| Compound | Space group | Theory | Remark | Debye temperature derived from elastic moduli [K] |
|---|---|---|---|---|
| ZrInZn2 | No. 119 | DFT (PBEsol) | - | 238.9 |
| B3N2P | P3m1 | GFN1-xTB (tight binding) | - | 1366 |
| CsNaHgSe2 | No. 119 | DFT (PBEsol) | - | 155.0 |
| Sr4ZnCdP2As2 | Pm | MACE-MPA-0 (machine-learned potential) | - | 209.7 |
| Ta2Pd5RuSi4 | No. 139 | PET-MAD-S 1.6 (machine-learned potential) | - | 234.0 |
| Nb3TiC2N2 | Pmm2 | DFT (PBEsol) | - | 763.9 |
| AgCd2InSe2S2 | Fmm2 | DFT (PBEsol) | - | 194.3 |
| MgNa2SnSSe3 | No. 8 | DFT (PBEsol) | - | 143.5 |
| Rh4Cu | No. 87 | DFT (PBEsol) | - | 466.1 |
| Pb2CdSSe2 | No. 164 | DFT (PBEsol) | - | 201.4 |
| KRbNaInF6 | No. 216 | DFT (PBEsol) | - | 317.3 |
| Y2CdCu | No. 123 | DFT (PBEsol) | - | 259.2 |
| ZnAl2SnN4 | I-42m | HSE06 hybrid DFT | - | 631.0 |
| NaCP | No. 9 | DFT (PBEsol) | - | 227.4 |
| Mg2VO4 | No. 12 | r2SCAN meta-GGA | - | 557.1 |
| Be2SnSiAs4 | I-4 | DFT (PBEsol) | - | 387.7 |
| K3Ag3Sb2 | No. 166 | DFT (PBEsol) | - | 163.5 |
| Ti3MoCN3 | No. 25 | DFT (PBEsol) | - | 844.0 |
| Cd2BeZnS2Se2 | Pm | MACE-MPA-0 (machine-learned potential) | - | 259.5 |
| Ag2InBS4 | No. 82 | DFT (PBEsol) | - | 249.3 |
| MgCdZn4Te6 | No. 156 | DFT (PBEsol) | - | 200.9 |
| ordered In0.8Ga0.2As0.2Sb0.8 | No. 44 | DFT (PBEsol) | - | 209.5 |
| Ag2CuTaTe4 | No. 111 | DFT (PBEsol) | - | 155.3 |
| YAlIn2N4 | P-42m | DFT (PBEsol) | - | 396.2 |
| GaAlNP | No. 17 | PET-OMAD-S (machine-learned potential) | - | 540.6 |
| Ti2CoPb | No. 216 | DFT (PBEsol) | - | 267.8 |
| ordered CsAsTe0.5S0.5Se2 | No. 1 | r2SCAN meta-GGA | - | 91.93 |
| TiCu2 | No. 227 | SevenNet-l3i5 (machine-learned potential) | - | 371.3 |
| Cd4MgTe5 | R3m | DFT (PBEsol) | - | 163.4 |
| InGa4As2Sb3 | Imm2 | MACE-MPA-0+D3(BJ) (machine-learned potential) | - | 234.1 |
| YPtAuAg | No. 119 | DFT (PBEsol) | - | 230.9 |
| V2ZrTiN4 | Cmmm | DFT (PBEsol) | not the ground state; doubtful | 805.9 |